| Compound | Symmetry | Functional | Remark | Energy of mixing from MgPb2SnTe4 and MgPb2SnS4 in the P2/m structure [meV/atom] |
|---|---|---|---|---|
| SnPb2MgTe3S | Pm | LDA (VWN) | doubtful: it includes the strain energy of another functional's geometry | 29.47 |